First-principles data

crystal; space group; functional; main component V_zz of the EFG tensor at Sr [×10²¹ V/m²]; (V_xx − V_yy)/V_zz at the Sr site; unsigned quadrupole coupling constant (QCC) of Sr [MHz]; maximum strontium nuclear quadrupole resonance (NQR) frequency [MHz]; main component V_zz of the EFG tensor at Cd [×10²¹ V/m²]; (V_xx − V_yy)/V_zz at the Cd site
SrCdGeSe4; Ama2; r2SCAN+rVV10; -2.91; 0.86; 21.4; 3.35; -9.55; 0.39